Calculations on rhombohedral LiAsF<sub>6</sub> (space group R-3) with DFT-r2SCAN yield a high-frequency dielectric constant ε<sub>∞</sub> (r2SCAN) of 2.04.
Calculations on monoclinic Ga<sub>4</sub>Al<sub>2</sub>O<sub>9</sub> (space group C2/m) with DFT-r2SCAN yield a high-frequency dielectric constant ε<sub>∞</sub> (r2SCAN) of 3.48.
With DFT-r2SCAN, we obtain for Ca3VN3 (space group Cmcm) a high-frequency dielectric constant ε<sub>∞</sub> (r2SCAN) of 7.39.
With DFT-r2SCAN, we obtain for tetragonal AgCuZnSiTe<sub>4</sub> (space group I-4) a high-frequency dielectric constant ε<sub>∞</sub> (r2SCAN) of 10.72.
Calculations on Rb2Pb2Se3 (space group C2/c) with DFT-r2SCAN yield a high-frequency dielectric constant ε<sub>∞</sub> (r2SCAN) of 7.23.
Calculations on tetragonal RbAlO<sub>2</sub> (space group I-42d) with DFT-r2SCAN yield a high-frequency dielectric constant ε<sub>∞</sub> (r2SCAN) of 2.71.
With DFT-r2SCAN, we obtain for monoclinic NaInW<sub>2</sub>O<sub>8</sub> (space group P2/c) a high-frequency dielectric constant ε<sub>∞</sub> (r2SCAN) of 4.00.
With DFT-r2SCAN, we obtain for trigonal InGa<sub>5</sub>N<sub>6</sub> (space group P3m1) a high-frequency dielectric constant ε<sub>∞</sub> (r2SCAN) of 5.79.
With DFT-r2SCAN, we obtain for Li2TiSiO5 (space group P4/nmm) a high-frequency dielectric constant ε<sub>∞</sub> (r2SCAN) of 3.34.
With DFT-r2SCAN, we obtain for monoclinic Na<sub>3</sub>InS<sub>3</sub> (space group C2/c) a high-frequency dielectric constant ε<sub>∞</sub> (r2SCAN) of 3.67.
With DFT-r2SCAN, we obtain for (NH4)2NaInF6 (space group Fm-3m) a high-frequency dielectric constant ε<sub>∞</sub> (r2SCAN) of 2.16.
Calculations on BaSi(PO4)2 (space group C2/m) with DFT-r2SCAN yield a high-frequency dielectric constant ε<sub>∞</sub> (r2SCAN) of 2.75.
With DFT-r2SCAN, we obtain for tetragonal InAlSb<sub>2</sub> (space group P-4m2) a high-frequency dielectric constant ε<sub>∞</sub> (r2SCAN) of 11.99.
Calculations on La3ScO6 (space group Ia-3) with DFT-r2SCAN yield a high-frequency dielectric constant ε<sub>∞</sub> (r2SCAN) of 4.15.
With DFT-r2SCAN, we obtain for hexagonal Bi<sub>3</sub>(TeO<sub>6</sub>)(BO<sub>3</sub>) (space group P6<sub>3</sub>) a high-frequency dielectric constant ε<sub>∞</sub> (r2SCAN) of 4.75.
With DFT-r2SCAN, we obtain for rhombohedral CdInPS (space group R3m) a high-frequency dielectric constant ε<sub>∞</sub> (r2SCAN) of 7.39.
Calculations on monoclinic LuTa<sub>3</sub>O<sub>9</sub> (space group P2<sub>1</sub>/m) with DFT-r2SCAN yield a high-frequency dielectric constant ε<sub>∞</sub> (r2SCAN) of 4.91.
Calculations on AgCd2GaTe4 (space group I-4) with DFT-r2SCAN yield a high-frequency dielectric constant ε<sub>∞</sub> (r2SCAN) of 8.68.
With DFT-r2SCAN, we obtain for CaZn2Se3 (space group Cc) a high-frequency dielectric constant ε<sub>∞</sub> (r2SCAN) of 5.45.
With DFT-r2SCAN, we obtain for monoclinic CuAlTeS (space group Cc) a high-frequency dielectric constant ε<sub>∞</sub> (r2SCAN) of 7.49.
With DFT-r2SCAN, we obtain for CaGeSe2 (space group R-3m) a high-frequency dielectric constant ε<sub>∞</sub> (r2SCAN) of 9.53.
Calculations on monoclinic K<sub>2</sub>W<sub>2</sub>O<sub>7</sub> (space group P2<sub>1</sub>/c) with DFT-r2SCAN yield a high-frequency dielectric constant ε<sub>∞</sub> (r2SCAN) of 3.80.
Calculations on triclinic BaGe<sub>7</sub>P<sub>10</sub> (space group P1) with DFT-r2SCAN yield a high-frequency dielectric constant ε<sub>∞</sub> (r2SCAN) of 11.55.
Calculations on Ba3Nd4O9 (space group Cc) with DFT-r2SCAN yield a high-frequency dielectric constant ε<sub>∞</sub> (r2SCAN) of 4.38.